DFT results

PBEsol run on α-cristobalite SiO2(101) with 4.9 single silanols per nm², band of the bend of CH bonded to two C and Ru (mixed with the Si-O stretch of OH bonded to Ru and Si; the 5th highest in wavenumber of 5 such; 7 modes per cell) at the reacting site before the step O-Ru(C5H5)* + HCOOH → O-Ru(O2CH)* + CpH (earlier: RuCp2 binds at O-H and loses Cp as CpH), 1.6 nm² cell (remark: not checked against measurements) finished: infrared intensity (per cell, field normal to the surface) = 79 km/mol